Calculated properties

Q: What does DFT-r2SCAN give for a suspended (001)-oriented film, 4.1 nm in thickness, of tetragonal TaAs in I41md (28 atomic layers, unlike faces with the top one Ta-terminated, 300 K, current along the more conductive in-plane <100> axis, by projection on atomic spheres) (remark: the relaxation wasn't fully converged; magnetic here, unlike the bulk, perhaps spuriously; its moments are unsure)?
A: The share of the ballistic conductance carried by surface states (over 75% of their weight within 5 Å of the surface) is 34 %.